Computed values

gaseous RhO(OH)2⁺, triplet, cation of: dihydroxooxorhodium by ωB97X-D3(BJ) (remark: a ground state's spin is unsure) → shortest Rh-O distance (center to ligand) 1.667 Å, longest Rh-O distance (center to ligand) 1.800 Å, smallest O-Rh-O angle 119 degrees, largest O-Rh-O angle 120 degrees
gaseous Rh(acac)(C2H4), name: (acetylacetonato)(ethylene)rhodium by ωB97X-D3(BJ) → shortest Rh-O distance (center to ligand) 1.964 Å, longest Rh-O distance (center to ligand) 2.022 Å, Rh-C distance (center to ligand) 2.088 Å, smallest C2H4-Rh-O angle 90 degrees, largest C2H4-Rh-O angle 176 degrees, O-Rh-O angle 94 degrees
gaseous Rh(O2CH), name: (formato)rhodium by ωB97X-D3(BJ) → shortest Rh-O distance (center to ligand) 2.217 Å, longest Rh-O distance (center to ligand) 2.222 Å, O-Rh-O angle 60 degrees
gaseous Rh(OMe)3⁻, doublet, anion of: trimethoxorhodium by ωB97X-D3(BJ) → shortest Rh-O distance (center to ligand) 1.942 Å, longest Rh-O distance (center to ligand) 1.980 Å, smallest O-Rh-O angle 97 degrees, largest O-Rh-O angle 167 degrees